First-principles data

MnAlCrO4 spinel in Imma, no. 74 by r²SCAN+U => volumetric mass density 4.56 g/cm³, E_hull (compound itself excluded from the hull) -1 meV/atom
LiFeW3Cl12 in P2 by r²SCAN+U+rVV10 => volumetric mass density 4.43 g/cm³, E_hull (compound itself excluded from the hull) 10 meV/atom
Na4Si2As2O3 in P321 by GGA-PBE => volumetric mass density 2.74 g/cm³, E_hull (compound itself excluded from the hull) 20 meV/atom, atomisation energy per atom 4.04 eV/atom
ThOF2 in Pnma by r²SCAN => volumetric mass density 8.49 g/cm³, E_hull (compound itself excluded from the hull) 53 meV/atom, atomisation energy per atom 6.94 eV/atom; vs lab value: ThOF2 (phase not stated): density 9.1 g/cm³
lutetium trifluoride in R-3, no. 148 by r²SCAN+D4 => volumetric mass density 5.54 g/cm³, E_hull (compound itself excluded from the hull) 241 meV/atom; vs lab value: LuF3 (orthorhombic, Pnma): density 8.3 g/cm³ (298 K)
SrPbRu2O6 in I4/mmm by r²SCAN => volumetric mass density 8.02 g/cm³, E_hull (compound itself excluded from the hull) 62 meV/atom, atomisation energy per atom 5.00 eV/atom, DOS at EF 0.22 per eV per atom
RbLu2F7 in P-31c, no. 163 by r²SCAN => volumetric mass density 5.73 g/cm³, E_hull (compound itself excluded from the hull) 53 meV/atom, atomisation energy per atom 5.65 eV/atom
Ni10Si3O16 in R-3m, no. 166 by r²SCAN+U => volumetric mass density 5.65 g/cm³, E_hull (compound itself excluded from the hull) -2 meV/atom
VReF6 in R3, no. 146 by r²SCAN+U => volumetric mass density 5.45 g/cm³, E_hull (compound itself excluded from the hull) 110 meV/atom
SrOs2As2 in I4/mmm, no. 139, nonmagnetic calculation by r²SCAN => volumetric mass density 10.15 g/cm³, atomisation energy per atom 5.17 eV/atom, DOS at EF 0.45 per eV per atom
La3WN5 in I4/mcm, no. 140 by r²SCAN => volumetric mass density 7.82 g/cm³, atomisation energy per atom 6.29 eV/atom
Rb2TcBr6 in Fm-3m by r²SCAN+rVV10 => volumetric mass density 4.41 g/cm³, E_hull (compound itself excluded from the hull) -117 meV/atom, atomisation energy per atom 3.22 eV/atom
BaZn(CO3)F2 in P63/m, no. 176 by r²SCAN => volumetric mass density 4.99 g/cm³, E_hull (compound itself excluded from the hull) -21 meV/atom, atomisation energy per atom 5.25 eV/atom
KCu2ClF5 in Cc, no. 9 by r²SCAN+rVV10 => volumetric mass density 3.47 g/cm³, E_hull (compound itself excluded from the hull) 70 meV/atom, atomisation energy per atom 3.58 eV/atom
CrRh2VO6 in Pc, no. 7 by r²SCAN+U => volumetric mass density 6.56 g/cm³, E_hull (compound itself excluded from the hull) 26 meV/atom
Cr5Te8 in P2/m, no. 10 by r²SCAN => volumetric mass density 6.15 g/cm³, E_hull (compound itself excluded from the hull) 51 meV/atom, atomisation energy per atom 3.13 eV/atom, DOS at EF 0.42 per eV per atom
Ba3MnO4 in Immm, no. 71 by r²SCAN+U => volumetric mass density 5.26 g/cm³
SbBr5 in P63/mmc by optB86b-vdW => volumetric mass density 3.98 g/cm³, E_hull (compound itself excluded from the hull) 99 meV/atom
Nb2In15S3 in P-6m2, no. 187 by r²SCAN => volumetric mass density 6.87 g/cm³, atomisation energy per atom 3.21 eV/atom, DOS at EF 0.36 per eV per atom
NaLi2VO4 in Pmn21, no. 31 by GGA-PBE => volumetric mass density 2.61 g/cm³, E_hull (compound itself excluded from the hull) -1 meV/atom, atomisation energy per atom 5.09 eV/atom
lutetium oxide fluoride in R-3m, no. 166 by r²SCAN+D4 => volumetric mass density 8.50 g/cm³, E_hull (compound itself excluded from the hull) 124 meV/atom
UPTe in I4/mmm, no. 139 by GGA-PBE => volumetric mass density 9.30 g/cm³, E_hull (compound itself excluded from the hull) 2 meV/atom, atomisation energy per atom 4.82 eV/atom, DOS at EF 1.24 per eV per atom
2H-WTe2 in P63/mmc by r²SCAN+D4 => volumetric mass density 9.10 g/cm³, E_hull (compound itself excluded from the hull) 43 meV/atom; vs lab value: WTe2 (orthorhombic, Pmn21): density 9.43 g/cm³ (298 K)
NaLiSiS3 in Pna21, no. 33 by r²SCAN+rVV10 => volumetric mass density 2.01 g/cm³, E_hull (compound itself excluded from the hull) 32 meV/atom, atomisation energy per atom 3.97 eV/atom